Calculated properties

Compound; System; Functional; Remark; Result
the reaction HCOOH* + Cl* → HCOO* + HCl* on Mo(110); -; rev-vdW-DF2; not checked against measurements; surface reaction energy ΔE, each adsorbate in its own cell 1.35 eV
the reaction CH2C(O)CHC(CH2)O* → CH2C(O)CHC(CH)O* + H* on Ru(0001) precovered with 3.9 O per nm²; 1.02 nm² cell; optB88-vdW//rev-vdW-DF2; not checked against measurements; surface reaction energy ΔE, each adsorbate in its own cell 1.16 eV
cyclo[CH(O)CHCHCHCH]_ad → CHCHCHCHCHO_ad on the (0001) surface of Co; -; rev-vdW-DF2; not checked against measurements; surface reaction energy ΔE, each adsorbate in its own cell -0.24 eV
splitting of Ta(CH₃)F₄* into TaF₄* and CH₃* on the Al₃Ta(110) surface with aluminum as the outermost layer; -; optB88-vdW//rev-vdW-DF2; this method puts whole depositions too far uphill; surface reaction energy ΔE, each adsorbate in its own cell -0.11 eV
amorphous Si3N4 with 4.3 NH2 and 4.3 NH per nm²; "reaction C5H7O2* + H2 → Hacac + H* at a full inhibitor layer of acetylacetone (enol) (bound by Hacac + NH2* → C5H7O2* + NH3; 3.4 per nm²), 1.16 nm² cell"; ωB97M-V//r2SCAN+rVV10; "r2SCAN+rVV10 missed its lab check on layers' densities and losses; its edge-sharing tetrahedra may be unusually reactive; one patch of a glass that a learned potential made; the slab has a lower form"; "reaction energy before product desorption, relative to the separated reactants 0.31 eV; ΔE_r for non-interacting reactants going to non-interacting products 1.10 eV; desorption energy of the gaseous by-product 0.78 eV"
α-cristobalite SiO2(101) with 4.9 single silanols per nm²; "etch step (*O)3Hf(OH) + HF(g) → (*O)3HfF + H2O(g) (HF replacing OH; Hf in place of the reacting Si atom), 1.63 nm² cell"; r2SCAN+rVV10; not checked against measurements; "ΣE(isolated products) − ΣE(isolated reactants) -0.48 eV; E(adsorbed products) − E(separated reactants) -1.22 eV; desorption energy of the gas-phase product 0.74 eV"
the reaction NH2NH* → NH2N* + H* on N/Ti-terminated TiN(100); -; optB88-vdW//rev-vdW-DF2; not checked against measurements; surface reaction energy ΔE, each adsorbate in its own cell 1.07 eV
splitting of SiF₃CH₃* into CH₃* and SiF₃* on the CoSi₂(111) surface with silicon as the outermost layer; -; rev-vdW-DF2; not checked against measurements; surface reaction energy ΔE, each adsorbate in its own cell -0.48 eV